We ran transition-state theory on PBEsol with r2SCAN+rVV10's prefactor on an isolated Ru adatom on Cu(111) with 25% Mg in the top layer (remark: not checked against measurements; functionals disagree on its spin; the added element's arrangement is assumed) and found that its rate per path of hopping in the easiest direction (25 °C) is 0.0053 s⁻¹, its rate per path of hopping in the easiest direction (100 °C) is 5.0 s⁻¹, its rate per path of hopping in the easiest direction (250 °C) is 12000 s⁻¹ and its rate per path of hopping in the easiest direction (400 °C) is 920000 s⁻¹.